formula  system  theory  remark  result
GaN(10-10), with one NH2 on each top Ga and one H on each top N  surface N atom (bonded to 2 H and Ga, and to Hf of the adsorbate; donating an H bond to N; 0.1 Å above the adsorbate-free surface's top heavy atom) beside the adsorbed product of the step N-H* + Hf(NMe2)4 → N-Hf(NMe2)3* + HNMe2, coverage 1.01 per nm²  r2SCAN ΔSCF on r2SCAN+rVV10 geometries  its lab check passed, but had no case like this; the product may have lower forms  N 1s binding energy (referenced to the vacuum level of the adsorbate-free surface, calibrated to one measured line) 402.33 eV; N 1s relative binding energy (substrate line set to zero) 1.26 eV; initial-state N 1s chemical shift referenced to the substrate signal 0.00 eV; N 1s core-level shift from the substrate line (final-state part only) 1.26 eV
Ge(100)-(2×1):H with H–Ge–Ge–H dimers  N atom (in C6H18N3Sn; bonded to 2 C and Sn; one of 3 alike) of the adsorbed product of the step Ge-H* + Sn(NMe2)4 → Ge-Sn(NMe2)3* + HNMe2, 0.78 nm⁻² coverage  PBEsol ΔSCF on r2SCAN+rVV10 geometries  its lab check passed, but had no case like this; the product may have lower forms  N 1s binding energy (referenced to the vacuum level of the adsorbate-free surface, calibrated to one measured line) 402.32 eV